1. hexagonal ReB2 [P63/mmc], (10-10) surface, 10.1 Å film: RPBE workfunction 4.6 eV
2. (001) WGeSi surface [Cmcm, orthorhombic], 6.9 Å film: r2SCAN meta-GGA workfunction 4.4 eV
3. (10-10) MnNbC2 surface [P6_3/mmc, hexagonal], 12.2 Å film: DFT (PBE) (remark: doubtful) workfunction 4.6 eV
4. (110) Mn2ZnAl surface [P4/mmm, tetragonal], 3.8 Å film: DFT (PBE) workfunction 4.1 eV